DFT results

Compound, Space group, Theory, Result
Sr2PdZn3, "Fmmm, orthorhombic", r²SCAN, states at the Fermi level 0.47 per eV per atom
BaAs, "P-6m2, hexagonal", r2SCAN+rVV10 shifted to the HSE06 gap, refractive index at long wavelengths 2.80; electronic permittivity 7.81; refractive index at 589 nm 3.12; birefringence at long wavelengths 0.694; birefringence at 589 nm 0.802; onset of direct absorption at 1 per μm 1.47 eV
Ca5LaS6, "C2/m, monoclinic", r²SCAN, width of hyperbolic range 0.00 eV; mean interband ε2 from 800 to 2500 nm 0.10
Y3GaN, Cmcm, r²SCAN, elastic constant (C44) 59.8 GPa; elastic constant (C55) 61.1 GPa; elastic constant (C66) 61.6 GPa